crystal & space group & case & functional & remark & ⟨v_F⟩ [×10⁵ m/s] \\
\hline
hexagonal NbReSi & P-62m & after r2SCAN structural relaxation & r2SCAN & - & 3.00 \\
hexagonal Zr5AlSn3 & P6_3/mcm & after r2SCAN structural relaxation & PBEsol & - & 3.23 \\
tetragonal tin monophosphide & I4mm & after r2SCAN structural relaxation & r2SCAN & - & 14.1 \\
tetragonal LiRuSn4 & I4/mcm & after r2SCAN structural relaxation & r2SCAN & - & 5.75 \\
trigonal Mg3Au & P-3c1 & after r2SCAN structural relaxation & LAK & - & 9.89 \\
orthorhombic YPb2 & Cmcm & structure optimized with r2SCAN, axes chosen so that b > a > c & PBEsol & - & 8.00 \\
hexagonal ScAgGe & P-62m & after r2SCAN structural relaxation & HSE06 & - & 3.84 \\
orthorhombic Sr3Al2Sn2 & Immm & crystal structure from r²SCAN, cell edges a, b, c in order of increasing length & LAK & - & 4.94 \\
monoclinic Nb2Te3 & C2/m & relaxed using the r2SCAN functional, b the shortest axis and a the longest & r2SCAN & without dispersion, so weakly bound layers or chains may lie too far apart & 2.36 \\
Mo3Re2C & P4132 & r2SCAN structure & LAK & - & 2.08 \\
cubic Laves phase HfMo2 & - & after r2SCAN structural relaxation & r2SCAN & - & 6.54 \\
alpha-BaAl2Ge2 & - & at the r2SCAN equilibrium geometry, lattice constants ordered b < a < c & r2SCAN with spin–orbit coupling & its Fermi surface is small, so slight doping could change this greatly & 3.26 \\
monoclinic La4B2CI5 & C2/m & relaxed using the r2SCAN functional, b the shortest axis and a the longest & r2SCAN with spin–orbit coupling & without dispersion, so weakly bound layers or chains may lie too far apart & 5.32 \\
Lu3BC3 & Cmcm & r2SCAN structure, axes a < b < c & PBEsol & - & 4.89 \\
β-Sr2GeN2 & - & crystal structure from r²SCAN, cell edges a, b, c in order of increasing length & r2SCAN with spin–orbit coupling & its Fermi surface is small, so slight doping could change this greatly & 3.15 \\
rhombohedral Ni3Se2 & R32 & r2SCAN structure & HSE06 & - & 5.49 \\